Task: estimate the r²SCAN result for a Sb substitutional on Te (Sb$_{\mathrm{Te}}$) (next to 1 Ag and 2 In) in tetragonal AgIn$_4$AlTe$_8$ (P-42m) (1 out of 16).
Answer: a-axis lattice constant 6.239 angstrom, unit-cell parameter c 12.65 angstrom, average distance from the impurity site to the 3 nearest atoms 2.774 angstrom and ΔV$_{atom}$/V$_{atom}$ -0.502 %

Q: What does HSE give for a Ga substitutional on Al (Ga$_{\mathrm{Al}}$) (site 3 of 6) in monoclinic Al$_4$As$_3$Sb (Cm) (1 out of 24)?
A: The calculated widest DOS gap near the Fermi level E$_F$ is 1.614 eV and the calculated gap between the highest occupied and lowest unoccupied levels is 1.614 eV.